monoclinic SnReSSe3 (Pm, #6) by MS-PBEl (remark: doubtful: it includes the strain energy of another functional's geometry) → energy of formation -0.09 eV per atom
monoclinic V2CrTe6 (C2/m, #12) by vdW-DF (remark: doubtful: it includes the strain energy of another functional's geometry) → energy of formation -0.27 eV per atom
HfZr3Sb2P2 (P3m1), -0.5% biaxial strain in the (10-10) plane by vdW-DF → calculated band gap 0.00 eV
rhombohedral PtAuPb2 (R-3m, #166) by RPA@r²SCAN → energy of formation -0.03 eV per atom
tetragonal Hf2Fe2RhPdAl2 (P-4m2, #115) by LDA → net moment 0.00 μB per atom
Hf4CO (I41md) by LDA → density of states within about 0.4 eV of the Fermi level 0.438 states/eV per atom
tetragonal In3GaAs3Bi (P4/mmm, #123) by r²SCAN+rVV10 → volume 24.0 Å³ per atom
tetragonal Sc6AlGaO (P4/nmm, #129) by PBEsol → density of states within about 0.4 eV of the Fermi level 0.957 states/eV per atom, shear modulus (Hill average) 51.59 GPa, Young's modulus (Hill average) 128.9 GPa, highest zone-centre vibration of the computed cell 466.3 cm⁻¹, energy relative to the F-43m order -0.321 meV/atom, Poisson's ratio (Hill average) 0.249
BaSrZr2O6 (R3m), at 15 GPa by HISS+SOC (remark: doubtful: the cell's symmetry or starting geometry may have kept it from a lower structure) → calculated band gap 5.82 eV
rhombohedral Sr2TeI2 (R-3m, #166) by r²SCAN+rVV10 → volume 42.1 Å³ per atom
Zr2Pd2InP (I-42d), +2.25% biaxial strain in the (100) plane by PBEsol → volume 19.8 Å³ per atom
monoclinic Mn3FePd4 (P2/m, #10) by PBEsol → lattice constant a 4.500 Å, lattice constant b 2.844 Å, lattice constant c 8.979 Å, density 9.544 g/cm³, mean distance to the nearest neighbour 2.649 Å, β of the conventional cell 101.9 °
monoclinic Cu2SiSe3 (Cc, #9) by PET-OMAD-S (machine-learned potential) → volume 20.3 Å³ per atom
orthorhombic CrNi2 (Fmmm, #69) by PBEsol → density 8.830 g/cm³, mean distance to the nearest neighbour 2.446 Å, lattice constant a 3.455 Å, lattice constant b 3.464 Å, lattice constant c 10.64 Å, mean distance from the Ni site to its 12 nearest neighbours 2.468 Å
MoCr2Ge (Ama2), -1% biaxial strain in the (010) plane by MACE-MPA-0 (machine-learned potential) → energy relative to the unstrained cell 2.972 meV/atom, mean in-plane stress, positive in tension -3.684 GPa
orthorhombic Si5Ge4Sn (Imm2, #44), at 2 GPa by GW (G₀W₀@HSE06) → calculated band gap 0.66 eV
Fe5Ge2 (Ibam) by EV93 → net moment 1.42 μB per atom
In3GaP2Sb2 (Pm) by r2SCAN → volume 28.9 Å³ per atom
Mg3Pt4Ga (P4/mmm) by MACE-MPA-0 (machine-learned potential) → elastic constant C44 70.39 GPa, Poisson's ratio (Hill average) 0.318, longitudinal speed of sound in a polycrystal 4.058 km/s, transverse speed of sound in a polycrystal 2.098 km/s, elastic Debye temperature 279.6 K
tetragonal TiW2Mn (P4/nmm, #129), +2.4% (001) biaxial strain by r2SCAN → strain normal to the (001) plane -1.764 %
cubic double perovskite strontium aluminum niobate, -1.5% (001) biaxial strain by r2SCAN → energy relative to the unstrained cell 6.123 meV/atom, mean in-plane stress, positive in tension -5.705 GPa
tetragonal SrNiGa6 (P4/mmm, #123) by r2SCAN → volume 18.3 Å³ per atom
ramsdellite TiO2 (Pnma), -1.2% uniaxial strain along [001] by GFN1-xTB (tight binding) → energy relative to the unstrained cell 0.483 meV/atom, uniaxial stress, positive in tension -1.303 GPa
triclinic C8H8O2Te2 (P-1, #2), at 3 GPa by HLE17 → density of states within about 0.4 eV of the Fermi level 0.095 states/eV per atom